Calculated properties

rutile germania in P4₂/mnm, #136 was studied in r2SCAN meta-GGA, where its mean linear CTE at 300 K equals 5.3 ×10⁻⁶ K⁻¹, its average linear thermal expansion coefficient between 300 and 1000 K equals 7.0 ×10⁻⁶ K⁻¹, its fully quasi-harmonic thermal expansion coefficient at 300 K equals 5.5 ×10⁻⁶ K⁻¹, its Grüneisen parameter γ at 300 K equals 1.25, its thermal pressure coefficient γ_V at 300 K equals 3.8 MPa/K and its zero-point lattice expansion ΔV/V equals 0.79 % of volume. When it is measured, the linear thermal expansion coefficient is 4.51 10⁻⁶/K (tetragonal, 300 K, directional average) and the Grüneisen parameter is 1.166 (rutile, 293 K, thermal, from Hill average bulk modulus, ultrasonic pulse). VS in Cmcm was studied in r2SCAN meta-GGA, where its mean linear CTE at 300 K equals 10.1 ×10⁻⁶ K⁻¹, its average linear thermal expansion coefficient between 300 and 1000 K equals 11.1 ×10⁻⁶ K⁻¹, its fully quasi-harmonic thermal expansion coefficient at 300 K equals 10.5 ×10⁻⁶ K⁻¹, its Grüneisen parameter γ at 300 K equals 1.22, its thermal pressure coefficient γ_V at 300 K equals 2.8 MPa/K and its zero-point lattice expansion ΔV/V equals 0.65 % of volume. rocksalt zirconium monocarbide in Fm3̄m, #225 was studied in r2SCAN meta-GGA, where its mean linear CTE at 300 K equals 5.8 ×10⁻⁶ K⁻¹, its average linear thermal expansion coefficient between 300 and 1000 K equals 6.9 ×10⁻⁶ K⁻¹, its fully quasi-harmonic thermal expansion coefficient at 300 K equals 6.0 ×10⁻⁶ K⁻¹, its Grüneisen parameter γ at 300 K equals 1.65, its thermal pressure coefficient γ_V at 300 K equals 4.0 MPa/K and its zero-point lattice expansion ΔV/V equals 0.56 % of volume. Experimentally, it has a linear thermal expansion coefficient of 6.93 10⁻⁶/K (293 to 1273 K, push-rod dilatometry). hexagonal MnNbSi in P6̄2m, #189 was studied in r2SCAN meta-GGA, where its mean linear CTE at 300 K equals 7.7 ×10⁻⁶ K⁻¹, its average linear thermal expansion coefficient between 300 and 1000 K equals 8.6 ×10⁻⁶ K⁻¹, its fully quasi-harmonic thermal expansion coefficient at 300 K equals 8.0 ×10⁻⁶ K⁻¹, its Grüneisen parameter γ at 300 K equals 1.40, its thermal pressure coefficient γ_V at 300 K equals 3.6 MPa/K and its zero-point lattice expansion ΔV/V equals 0.49 % of volume. tetragonal V₂La₃N₆ in I4/mmm, #139 was studied in r2SCAN meta-GGA, where its mean linear CTE at 300 K equals 8.8 ×10⁻⁶ K⁻¹, its average linear thermal expansion coefficient between 300 and 1000 K equals 9.8 ×10⁻⁶ K⁻¹, its fully quasi-harmonic thermal expansion coefficient at 300 K equals 9.3 ×10⁻⁶ K⁻¹, its Grüneisen parameter γ at 300 K equals 1.76, its thermal pressure coefficient γ_V at 300 K equals 4.2 MPa/K and its zero-point lattice expansion ΔV/V equals 0.59 % of volume. Within r2SCAN+U, Y2CoMnO6 in P21/c is found to have a mean linear CTE at 300 K of 8.0 ×10⁻⁶ K⁻¹, an average linear thermal expansion coefficient between 300 and 1000 K of 9.4 ×10⁻⁶ K⁻¹, a fully quasi-harmonic thermal expansion coefficient at 300 K of 8.3 ×10⁻⁶ K⁻¹, a Grüneisen parameter γ at 300 K of 1.51, a thermal pressure coefficient γ_V at 300 K of 4.4 MPa/K and a zero-point lattice expansion ΔV/V of 0.73 % of volume. Within r2SCAN meta-GGA, orthorhombic Sc₃S in Cmcm, #63 is found to have a mean linear CTE at 300 K of 12.4 ×10⁻⁶ K⁻¹, a fully quasi-harmonic thermal expansion coefficient at 300 K of 13.1 ×10⁻⁶ K⁻¹, a thermal expansivity due to electrons of 0.1 ×10⁻⁶ K⁻¹, a Grüneisen parameter γ at 300 K of 1.36, a thermal pressure coefficient γ_V at 300 K of 2.6 MPa/K and a zero-point lattice expansion ΔV/V of 0.57 % of volume. rhombohedral hafnium disulphide in R3̄m, #166 was studied in r2SCAN+rVV10, where its mean linear CTE at 300 K equals 9.6 ×10⁻⁶ K⁻¹, its average linear thermal expansion coefficient between 300 and 1000 K equals 10.2 ×10⁻⁶ K⁻¹, its fully quasi-harmonic thermal expansion coefficient at 300 K equals 10.3 ×10⁻⁶ K⁻¹, its Grüneisen parameter γ at 300 K equals 0.48, its thermal pressure coefficient γ_V at 300 K equals 0.78 MPa/K and its zero-point lattice expansion ΔV/V equals 0.38 % of volume. Within r2SCAN meta-GGA, rhombohedral RhScSr₃O₆ in R3̄c, #167 is found to have a mean linear CTE at 300 K of 10.9 ×10⁻⁶ K⁻¹, an average linear thermal expansion coefficient between 300 and 1000 K of 12.2 ×10⁻⁶ K⁻¹, a fully quasi-harmonic thermal expansion coefficient at 300 K of 11.5 ×10⁻⁶ K⁻¹, a Grüneisen parameter γ at 300 K of 1.59, a thermal pressure coefficient γ_V at 300 K of 3.9 MPa/K and a zero-point lattice expansion ΔV/V of 0.73 % of volume. TbMn2Si2 in I4/mmm was studied in r2SCAN meta-GGA, where its mean linear CTE at 300 K equals 11.9 ×10⁻⁶ K⁻¹, its average linear thermal expansion coefficient between 300 and 1000 K equals 12.6 ×10⁻⁶ K⁻¹, its fully quasi-harmonic thermal expansion coefficient at 300 K equals 12.4 ×10⁻⁶ K⁻¹, its thermal expansivity due to electrons equals -0.2 ×10⁻⁶ K⁻¹, its Grüneisen parameter γ at 300 K equals 1.32 and its thermal pressure coefficient γ_V at 300 K equals 3.0 MPa/K. Within r2SCAN meta-GGA, Ba2Zr7O16 in R-3 is found to have a mean linear CTE at 300 K of 7.5 ×10⁻⁶ K⁻¹, an average linear thermal expansion coefficient between 300 and 1000 K of 8.6 ×10⁻⁶ K⁻¹, a fully quasi-harmonic thermal expansion coefficient at 300 K of 7.7 ×10⁻⁶ K⁻¹, a Grüneisen parameter γ at 300 K of 1.65, a thermal pressure coefficient γ_V at 300 K of 4.1 MPa/K and a zero-point lattice expansion ΔV/V of 0.63 % of volume. Within r2SCAN meta-GGA, cadmium silicon phosphide chalcopyrite is found to have a mean linear CTE at 300 K of 5.1 ×10⁻⁶ K⁻¹, an average linear thermal expansion coefficient between 300 and 1000 K of 6.1 ×10⁻⁶ K⁻¹, a fully quasi-harmonic thermal expansion coefficient at 300 K of 5.2 ×10⁻⁶ K⁻¹, a Grüneisen parameter γ at 300 K of 0.75, a thermal pressure coefficient γ_V at 300 K of 1.3 MPa/K and a zero-point lattice expansion ΔV/V of 0.49 % of volume. In experiments on it, the linear thermal expansion coefficient is 11 10⁻⁶/K (along a, 300 to 570 K).